With r2SCAN+rVV10, we obtain for Ce2Pb3Bi3 (space group Pmmm) a Fermi-level density of states of 0.73 per eV per atom.
Calculations on hexagonal Sc₂IrAl₃ (space group P6₃/mmc) with r2SCAN yield a Fermi-level density of states of 0.25 per eV per atom.
Calculations on tetragonal ordered Ag₃Ga₀.₂₅Al₀.₇₅ (space group P4/mmm) with r2SCAN yield a Fermi-level density of states of 0.28 per eV per atom.
Calculations on Cr2Pu3N6 (space group I4/mmm) with r2SCAN yield a Fermi-level density of states of 0.47 per eV per atom.